DFT results

Formula & Symmetry & Case & Method & Remark & Change in fault energy per 1% of sites, estimated for a dilute random solid solution [mJ/m²] \\
\hline
cubic Au & Fm-3m & Au-site Sn at the (111) ISF & r2SCAN (VASP) & this method missed its lab check & -4.1 \\